* SrSnTe<sub>2</sub> (R-3m): WC mean electron effective mass 0.19 m_e
* CsRb<sub>2</sub>MgBr<sub>5</sub> (Immm), -0.75% isotropic strain within the (100) plane: mBEEF volume 38 Å³/atom
* Ge7C (Pm): HSE12s transverse speed of sound in a polycrystal 3.451 km/s, elastic Debye temperature 419.8 K
* AlB<sub>2</sub>P<sub>2</sub>As (Imm2): DFT-PBEsol volume 15 Å³/atom